B20 SiTc; r2SCAN+SOC; density of states N(E) averaged over approximately E<sub>F</sub> ± 0.4 eV: 0.660 states/eV per atom
Ir<sub>3</sub>La<sub>2</sub>Mn (R-3m), iridium-site platinum (PtIr), 1 of 12 replaced; PBEsol; density of states N(E) averaged over approximately E<sub>F</sub> ± 0.4 eV: 0.691 states/eV per atom; spin polarization near the Fermi level: -8.49 %; total magnetic moment per cell: 11.11 μ_B; maximum site-projected spin moment: 2.900 μ_B
S<sub>3</sub>Se<sub>2</sub>TeZr<sub>3</sub> (P3m1), selenium-site phosphorus (PSe) (site 2 of 2), doped with 25% phosphorus; r2SCAN+SOC; density of states N(E) averaged over approximately E<sub>F</sub> ± 0.4 eV: 0.208 states/eV per atom
BaCaLaN2 (P2/m); rVV10; density of states N(E) averaged over approximately E<sub>F</sub> ± 0.4 eV: 0.307 states/eV per atom
AgInSe<sub>2</sub> (R-3m), silver-site scandium (ScAg), 1 of 7 replaced; LDA; density of states N(E) averaged over approximately E<sub>F</sub> ± 0.4 eV: 0.186 states/eV per atom
La<sub>2</sub>Mo<sub>2</sub>O<sub>7</sub> (I4<sub>1</sub>/amd), oxygen-site sulfur (SO) (next to 4 La), 1 of 28 replaced; PBEsol; density of states N(E) averaged over approximately E<sub>F</sub> ± 0.4 eV: 0.321 states/eV per atom; spin polarization near the Fermi level: 82.83 %; total magnetic moment per cell: 16 μ_B; maximum site-projected spin moment: 1.268 μ_B
Co<sub>3</sub>MoSi<sub>5</sub> (I-4m2), cobalt-site ruthenium (RuCo) (next to 8 Si), 1 of 12 replaced; r2SCAN+rVV10; density of states N(E) averaged over approximately E<sub>F</sub> ± 0.4 eV: 0.289 states/eV per atom
B19 PdTi; HSE06; density of states N(E) averaged over approximately E<sub>F</sub> ± 0.4 eV: 0.766 states/eV per atom
AlC<sub>2</sub>Zr<sub>3</sub> MAX phase, zirconium-site yttrium (YZr) (6-fold site), 1 of 18 replaced; PBEsol; density of states N(E) averaged over approximately E<sub>F</sub> ± 0.4 eV: 0.349 states/eV per atom
IrNaO<sub>6</sub>Pb<sub>2</sub> (R3), lead-site vanadium (site 1 of 2), 1 of 6 replaced; PBEsol; density of states N(E) averaged over approximately E<sub>F</sub> ± 0.4 eV: 0.428 states/eV per atom
CaNb<sub>2</sub>Ru<sub>3</sub> (P4/mmm), ruthenium-site manganese (MnRu) (14-fold site), 1 of 12 replaced; r²SCAN; density of states N(E) averaged over approximately E<sub>F</sub> ± 0.4 eV: 0.440 states/eV per atom
β-MnO<sub>2</sub>, manganese-site iron (FeMn), 1 of 8 replaced; r2SCAN+rVV10; density of states N(E) averaged over approximately E<sub>F</sub> ± 0.4 eV: 0.090 states/eV per atom; spin polarization near the Fermi level: 36.84 %; total magnetic moment per cell: 0.994 μ_B; maximum site-projected spin moment: 2.737 μ_B